Computed values

At the HSE06 level, a regular Hf-O bond near the interface of HfO2 on Si(001) (1.7 Å into the amorphous HfO2 from interface 1, the upper (001) face of Si against HfO2, total charge 0, reaction: Hf-O + NH3 → Hf-NH2 + H-O) (remark: one path at one site in one model; the bonds that change differ from those named; not checked against measurements) shows an energy of the initial state relative to the neutral site alone and NH3 in the gas of 1.16 eV, an energy of the transition state relative to the neutral site alone and NH3 in the gas of 2.67 eV and an energy of the final state relative to the neutral site alone and NH3 in the gas of 2.24 eV.